We ran r²SCAN on Y8C3NSe4 [R-3m] and found that its ΔEf is -1.56 eV atom⁻¹.
When ordered GeI0.5Br1.5 [C2/m] is calculated with r2SCAN+rVV10, the ΔEf is -0.48 eV atom⁻¹.
We ran r²SCAN on Ag3Pd2Mg4 [P-3m1] and found that its ΔEf is -0.38 eV atom⁻¹.
We ran r²SCAN on PdMoTiZr [F-43m] and found that its ΔEf is -0.34 eV atom⁻¹.
We ran r2SCAN+rVV10 on Ag2RhSr8 [C2/m] and found that its ΔEf is -0.11 eV atom⁻¹.
We ran r2SCAN+rVV10 on LiNa2K3I6 [C2/m] and found that its ΔEf is -1.55 eV atom⁻¹.
When BaTeO3 [P2_1/c] is calculated with r²SCAN, the ΔEf is -2.09 eV atom⁻¹.
We ran r2SCAN+rVV10 on La8GeSe7 [Fm-3m] and found that its ΔEf is -2.15 eV atom⁻¹.
We ran r²SCAN on T2-Al2MgC2 [P-3m1] and found that its ΔEf is -0.19 eV atom⁻¹.
When PdMg2Sc [Cmcm] is calculated with r²SCAN, the ΔEf is -0.46 eV atom⁻¹.
We ran r2SCAN+U on CuSeO3·2H2O [P212121] and found that its ΔEf is -1.01 eV atom⁻¹. Experiment gives CuSeO3·2H2O (P212121) a formation enthalpy of -998.6 kJ/mol for CuSeO3(H2O)2 (single crystal, 298.15 K, reaction calorimetry).
When HI2 [C2/m] is calculated with r2SCAN+rVV10, the ΔEf is 0.08 eV atom⁻¹.
We ran r2SCAN+rVV10 on C10H18O5 [C2] and found that its ΔEf is -0.38 eV atom⁻¹.
We ran r2SCAN+rVV10 on BiEu2Ba2AsO [I4mm] and found that its ΔEf is -1.86 eV atom⁻¹.
When Zn2Pd4La3 [C2/m] is calculated with r²SCAN, the ΔEf is -0.75 eV atom⁻¹.
When WNaF5 [C2/c] is calculated with r2SCAN+U, the ΔEf is -2.83 eV atom⁻¹.